| Crystal | Symmetry | Functional | Result |
|---|---|---|---|
| TlSbP₂Se₆ | R3 | vdW-DF-cx | E_exf per unit area 17.0 meV Å⁻² |
| Ca₂SCl₂ | P3̄m1 | r2SCAN+rVV10 | E_exf per unit area 11.5 meV Å⁻²; depth of the highest occupied state below the vacuum level in an isolated layer 7.39 eV; isolated-layer net areal moment density m/A 0 μB per nm²; theoretical smallest direct bandgap minus fundamental bandgap of an isolated layer 0.52 eV; theoretical bandgap difference ΔE_g (isolated layer minus bulk crystal) 0.11 eV |
| HSi2O3Cl | P1 | optB86b-vdW | E_exf per unit area 12.3 meV Å⁻²; depth of the highest occupied state below the vacuum level in an isolated layer 8.03 eV; isolated-layer net areal moment density m/A 0 μB per nm²; theoretical smallest direct bandgap minus fundamental bandgap of an isolated layer 0.02 eV; theoretical bandgap difference ΔE_g (isolated layer minus bulk crystal) 0.21 eV |
| LuHCl | R3̄m | vdW-DF3-opt2 | E_exf per unit area 15.3 meV Å⁻²; depth of the highest occupied state below the vacuum level in an isolated layer 3.41 eV; isolated-layer net areal moment density m/A 0 μB per nm²; theoretical bandgap difference ΔE_g (isolated layer minus bulk crystal) 0.00 eV; vacuum level offset ΔE_vac between the two sides of an isolated layer 0.00 eV |
| 1T-palladium disulfide | - | r2SCAN+rVV10 | E_exf per unit area 23.0 meV Å⁻² |
| titanium trichloride | C2/m | r2SCAN+rVV10 | E_exf per unit area 12.1 meV Å⁻²; exfoliation energy without dispersion correction 2.1 meV Å⁻² |
| VTcCl6 | C2 | r2SCAN+rVV10 | E_exf per unit area 14.0 meV Å⁻² |
| SbAsTe4 | P21 | r2SCAN+rVV10 | E_exf per unit area 28.3 meV Å⁻² |